Computed values

According to transition-state theory on optB88-vdW//r²SCAN+rVV10 (no better than guessing on published processes), the initial uptake of tetrakis(ethylmethylamido)hafnium after the inhibitor pyridine (100 Pa; a layer with a one-molecule gap in each cell wherever it stays) on clean (111) surface of copper in comparison with amorphous SiO2 bearing 4.1 OH per square nanometer (precursor at 10 Pa) (remark: r2SCAN+rVV10 missed its lab check on sticking probabilities; first steps on ideal surfaces, not a film's selectivity; one patch of a glass that a learned potential made; the slab has a lower form; this approach missed its lab check on selectivity; uptake on Cu(111) is rough; uptake on SiO2 may be too high) has a log10 of the uptake rate on Cu(111) over that on SiO2 (150 °C) of 0.0, a log10 of the uptake rate on Cu(111) over that on SiO2 (250 °C) of 0.0 and a log10 of the uptake rate on Cu(111) over that on SiO2 (350 °C) of -0.3.